First-principles data

[GGA-PBEsol] Al₄Ni₃Pt in P4/mmm, biaxially strained by -1% in the (100) plane: mean density of states in a window of roughly ±0.2 eV centred on EF = 0.393 states/eV per atom